Computed values

Within DFT-HSE06, In₆CN₂ (C2/m) (on the lattice of Sc6CN2) is found to have a D(E) averaged from about 0.2 eV below to about 0.2 eV above EF of 0.196 states/eV per atom.